First-principles data

InAsS₃ (Pnma), Sn substitutional on In, at the defect's most favorable μ limit; r2SCAN+rVV10 with HSE06 band edges; formation energy with Fermi level at valence band top (charge +1): -1.14 eV; formation energy with Fermi level at valence band top (charge 0): 0.50 eV
BeZn₃O₄ (Pmn2₁), Al substitutional on Be, at the defect's most favorable μ limit; r2SCAN with HSE06 band edges; formation energy with Fermi level at valence band top (charge +1): -2.62 eV; formation energy with Fermi level at valence band top (charge 0): 0.80 eV
ordered CuIn₀.₅Al₀.₅S₂ (I4̄2m), vacant Al site, at the defect's most favorable μ limit; r2SCAN with HSE06 band edges; formation energy with Fermi level at valence band top (charge -3): 5.08 eV
CuAu-I ordered InGaAs2 (P-4m2), In vacancy, in the growth that favours it most; r2SCAN+rVV10 with HSE06 band edges; formation energy with Fermi level at valence band top (charge -1): 3.10 eV; formation energy with Fermi level at valence band top (charge -2): 3.37 eV; formation energy with Fermi level at valence band top (charge -3): 4.12 eV
GaCuSr₂O₃S (P4/nmm), N substitutional on O, Wyckoff position 4f (0.75, 0.25, 0.29), growth conditions most favorable for the defect; r2SCAN with HSE06 band edges (remark: further charges may be stable); formation energy with Fermi level at valence band top (charge 0): 3.48 eV; formation energy with Fermi level at valence band top (charge -1): 4.01 eV
BiAgSCl₂ (Cmcm), Ni substitutional on Bi, at the defect's most favorable μ limit; r2SCAN with HSE06 band edges; formation energy with Fermi level at valence band top (charge 0): 1.85 eV; formation energy with Fermi level at valence band top (charge -1): 2.11 eV; formation energy with Fermi level at valence band top (charge -2): 3.44 eV; formation energy with Fermi level at valence band top (charge -3): 5.69 eV
HfS2 (R-3m), O on S's site, in the growth that favours it most; r2SCAN+rVV10 with HSE06 band edges; formation energy with Fermi level at valence band top (charge 0): 0.57 eV
InSiS₃ (C2/m), Br substitutional on S, 4i, frac. coords. 0.43 0 0.74, growth conditions minimizing the defect's E_form; r2SCAN+rVV10 with HSE06 band edges (remark: further charges may be stable); formation energy with Fermi level at valence band top (charge +1): -0.50 eV; formation energy with Fermi level at valence band top (charge -1): 2.72 eV
ordered Sr₀.₅Ca₁.₅Ge (Pmc2₁), As substitutional on Ge, 2b site (0.5, 0.15, 0.28), under growth conditions most favorable to the defect; r2SCAN with HSE06 band edges; formation energy with Fermi level at valence band top (charge +1): -0.52 eV; formation energy with Fermi level at valence band top (charge 0): 0.29 eV
ordered Mg₀.₇₅Cd₀.₁₂₅Zn₀.₁₂₅O (P4/mmm), Al substitutional on Mg, 1b site (0, 0, 0.5), under growth conditions most favorable to the defect; r2SCAN with HSE06 band edges; formation energy with Fermi level at valence band top (charge +1): -0.22 eV; formation energy with Fermi level at valence band top (charge 0): 2.72 eV
Ca₄CN₄ (Pnma), Y substitutional on Ca, 4c site (0.14, 0.25, 0.76), most favorable growth conditions for this defect; r2SCAN with HSE06 band edges; formation energy with Fermi level at valence band top (charge +1): -1.18 eV
Pt₃Rb₂S₄ (Fmmm), vacant Pt site, 8e position (0.25, 0.25, 0), grown under conditions most conducive to this defect; r2SCAN+rVV10 with HSE06 band edges (remark: further charges may be stable); formation energy with Fermi level at valence band top (charge +2): 1.69 eV; formation energy with Fermi level at valence band top (charge -1): 2.35 eV; formation energy with Fermi level at valence band top (charge -2): 3.60 eV
barium zinc oxide (P3₁21), vacant Zn site, at the defect's most favorable μ limit; r2SCAN with HSE06 band edges (remark: further charges may be stable); formation energy with Fermi level at valence band top (charge +2): 1.51 eV; formation energy with Fermi level at valence band top (charge +1): 1.86 eV; formation energy with Fermi level at valence band top (charge -1): 4.06 eV; formation energy with Fermi level at valence band top (charge -2): 5.47 eV
chalcopyrite Ga₀.₅Al₀.₅P, C substitutional on P, at the defect's most favorable μ limit; r2SCAN with HSE06 band edges; formation energy with Fermi level at valence band top (charge 0): 2.33 eV; formation energy with Fermi level at valence band top (charge -1): 2.41 eV
CdCuAgGeSe₄ (I4̄), vacant Ag site, at the defect's most favorable μ limit; r2SCAN+rVV10 with HSE06 band edges; formation energy with Fermi level at valence band top (charge 0): 0.70 eV; formation energy with Fermi level at valence band top (charge -1): 0.75 eV
PmPr₂Cs₃S₆ (C2/m), vacant Pm site, at the defect's most favorable μ limit; r2SCAN+rVV10 with HSE06 band edges (remark: further charges may be stable); formation energy with Fermi level at valence band top (charge +3): 1.12 eV; formation energy with Fermi level at valence band top (charge +2): 1.85 eV; formation energy with Fermi level at valence band top (charge +1): 2.36 eV; formation energy with Fermi level at valence band top (charge 0): 3.91 eV; formation energy with Fermi level at valence band top (charge -1): 4.96 eV; formation energy with Fermi level at valence band top (charge -2): 6.21 eV